Simulation summary

crystal	case	functional	remark	vacuum work function [eV]
TaPtS₃Se	sheet, in-plane εxx = εyy = -2%	GGA-PBEsol	doubtful	4.97
ZrSnP2Cl2	sheet, on the lattice of ZrTiP2Cl2	HSE	doubtful: this k-mesh is coarse for a metal	4.61
VSn₂PtS₈	sheet, in-plane εxx = εyy = +1.6%	GGA-PBE	-	5.99
LuNbSe₆	sheet	DFT-LDA	doubtful	5.67
WReSSe3	sheet, +3% biaxial strain in its plane	GGA-PBE	doubtful	4.12
Zr₂HfSnTe₈	sheet, in-plane εxx = εyy = +0.8%	GGA-PBEsol	-	5.18
GeSb2Se4	sheet, +2% uniaxial strain in its plane, at right angles to a shortest lattice vector, other dimensions held	rev-vdW-DF2	doubtful	5.12
SnTe5	sheet	r²SCAN	-	5.05
gallium phosphide	sheet, keeping the GaAs lattice	PBE+D3(BJ)	doubtful	5.30
ZrSnSe₃Te	sheet	HSE	doubtful: this k-mesh is coarse for a metal	5.43
Ga2SeTe2	sheet	GGA-PBE	-	4.84
HfTaTe4	sheet, +1% biaxial strain in its plane	vdW-DF2	-	4.68
Re3WS4Se4	sheet	DFT-LDA	doubtful	4.19
NbSnSe₄	sheet	GGA-PBE	-	5.42
MgFeClBr₃	sheet	WC	-	5.09
NbZrS₂Te₂	sheet, in-plane εxx = εyy = -1.2%	DFT-LDA	-	4.96